| Formula | Symmetry | Theory | Electron band mass [mₑ] |
|---|---|---|---|
| Mn2TiSnO6 | R3 | r2SCAN+U | 1.60 |